Calculated properties

Calculations on the mercury indium aluminum telluride HgInAlTe₄ (I-4) (+2.4% uniaxial deformation along [110]) with hybrid DFT (HSE06) yield a calculated minimum vertical band gap of 1.623 eV.
Calculations on SiGe (Pmma) (at 6 GPa) with PBEsol+D3(BJ) (remark: doubtful: the gap is so narrow that the bands may be crossed or inverted) yield a calculated minimum vertical band gap of 0.357 eV.